Computed values

| crystal | symmetry | case | theory | remark | highest-frequency Γ mode without LO–TO splitting [cm-1] |
|---|---|---|---|---|---|
| NbVAu2 | P4/mmm | - | optB88-vdW | without LO-TO splitting | 198 |
| Pb3CdTe4 | P4/mmm | - | GFN1-xTB (tight binding) | without LO-TO splitting | 152 |
| CIn4Cl6O | R3m | - | rVV10 | without LO-TO splitting | 2133 |
| BaSrAl2Ga2O8 | P-3 | +1% biaxial (0001) strain at constant perpendicular cell length | DFT (r2SCAN) | without LO-TO splitting | 903 |
| Sn3Ge2C | I-4m2 | -1% uniaxial strain parallel to [001] | DFT (r2SCAN) | without LO-TO splitting | 447 |
| NbW2S4Te2 | Cm | under 4.5 GPa pressure | r2SCAN+D3(BJ) | without LO-TO splitting | 408 |
| AgCuAl2 | Cmme | - | PET-MAD-S 1.6 (machine-learned potential) | without LO-TO splitting | 311 |
| Zn2GeTe4 | I-42m | - | hybrid DFT (HSE06) | without LO-TO splitting | 234 |